- CsK5O2I2 (P4/mmm): r2SCAN+rVV10 static relative permittivity 10.6
- orthorhombic ZrO(SO₄) (zirconyl sulfate) (Cmc2₁, no. 36): r2SCAN+D4 static relative permittivity 9.4
- orthorhombic Pb(SCN)Cl (Pnma, no. 62): r2SCAN static relative permittivity 31.1
- rhombohedral KLiBeF₄ (R3, no. 146): r2SCAN+rVV10 static relative permittivity 5.2